Simulation summary

Compound & System & Functional & Remark & ΔE_mix vs. isostructural 2D V2Cl3Br3 and 2D V2F3Br3 [meV atom⁻¹] \\
\hline
V2Cl2FBr3 & nanosheet & HSE03 & doubtful: it includes the strain energy of another functional's geometry & -23.14 \\